1. Cr₅Mo₆Nb (Immm): r2SCAN calculated density 9.125 g/cc, avg. NN distance rNN 2.583 angstrom, unit cell dimension a 4.300 angstrom, cell parameter along the b axis 6.090 angstrom, lattice constant c 12.91 angstrom, mean Cr-site bond distance (CN = 8) 2.628 angstrom
2. Co₈NiRu₂ (C2/m): r2SCAN calculated density 9.597 g/cc, avg. NN distance rNN 2.470 angstrom, unit cell dimension a 12.89 angstrom, cell parameter along the b axis 3.593 angstrom, lattice constant c 5.687 angstrom, lattice angle β of the conventional cell 105.8 °
3. AgCa (Pm-3m): r2SCAN calculated density 4.905 g/cc, avg. NN distance rNN 3.192 angstrom, unit cell dimension a 3.686 angstrom, mean Ag-site bond distance (CN = 8) 3.192 angstrom
4. Fe5InAl4 (P4/mmm): PBEsol calculated density 6.705 g/cc, avg. NN distance rNN 2.499 angstrom, unit cell dimension a 2.842 angstrom, lattice constant c 15.39 angstrom, mean In-site bond distance (CN = 8) 2.772 angstrom
5. CdHg2ZnTe4 (R3m): r2SCAN calculated density 8.345 g/cc, avg. NN distance rNN 2.970 angstrom, unit cell dimension a 4.232 angstrom, lattice constant c 41.92 angstrom, mean Cd-site bond distance (CN = 6) 3.024 angstrom
6. AlAu₅ (P4/mmm): PBEsol calculated density 16.83 g/cc, avg. NN distance rNN 2.777 angstrom, unit cell dimension a 3.354 angstrom, lattice constant c 8.877 angstrom, mean Au-site bond distance (CN = 12) 2.926 angstrom
7. ordered SnS₀.₄Se₀.₆ (I4/mmm): r2SCAN calculated density 5.672 g/cc, avg. NN distance rNN 2.915 angstrom, unit cell dimension a 4.202 angstrom, lattice constant c 29.67 angstrom, mean Sn-site bond distance (CN = 6) 2.970 angstrom
8. SiN2 (Pa-3), -1.2% biaxial strain in the (001) plane: HSE06 calculated density 4.403 g/cc, avg. NN distance rNN 1.586 angstrom, smallest first-neighbour distance of nitrogen 1.448 angstrom, first-shell N bond distance (max.) 1.448 angstrom, (001) out-of-plane strain 0.443 %
9. MnFeCo4Ga2 (R-3m), R-3m order with 50% unlike pairs: r2SCAN calculated density 8.721 g/cc, avg. NN distance rNN 2.450 angstrom, unit cell dimension a 4.017 angstrom, lattice constant c 39.73 angstrom
10. MnO₆PbW (P312): r2SCAN calculated density 7.467 g/cc, avg. NN distance rNN 1.973 angstrom, unit cell dimension a 5.103 angstrom, lattice constant c 5.344 angstrom, mean Pb-site bond distance (CN = 6) 2.534 angstrom
11. Ag₂F₈Sr (I422): HSE06 calculated density 4.144 g/cc, avg. NN distance rNN 1.966 angstrom, unit cell dimension a 5.695 angstrom, lattice constant c 11.25 angstrom, mean Sr-site bond distance (CN = 8) 2.531 angstrom
12. InMg₄Se₅ (I4/mmm): r2SCAN calculated density 4.676 g/cc, avg. NN distance rNN 2.720 angstrom, unit cell dimension a 3.922 angstrom, lattice constant c 28.02 angstrom, mean In-site bond distance (CN = 6) 2.833 angstrom
13. As₂TeZr₂ (Immm): r2SCAN calculated density 5.767 g/cc, avg. NN distance rNN 2.735 angstrom, unit cell dimension a 3.952 angstrom, cell parameter along the b axis 5.349 angstrom, lattice constant c 12.53 angstrom, mean As-site bond distance (CN = 4) 2.683 angstrom
14. Ga₂HgMnSr (P4/mmm): r2SCAN calculated density 6.939 g/cc, avg. NN distance rNN 2.607 angstrom, unit cell dimension a 4.741 angstrom, lattice constant c 5.138 angstrom, mean Mn-site bond distance (CN = 6) 2.437 angstrom
15. DyNiSb (F-43m): PBEsol calculated density 9.233 g/cc, avg. NN distance rNN 2.716 angstrom, unit cell dimension a 6.272 angstrom, mean Dy-site bond distance (CN = 4) 2.716 angstrom [measured: a = 6.298 Å (MgAgAs type (half-Heusler))]
16. osmium trioxide (P6/mmm): r2SCAN calculated density 9.562 g/cc, avg. NN distance rNN 1.960 angstrom, unit cell dimension a 3.605 angstrom, lattice constant c 3.676 angstrom, mean Os-site bond distance (CN = 8) 2.020 angstrom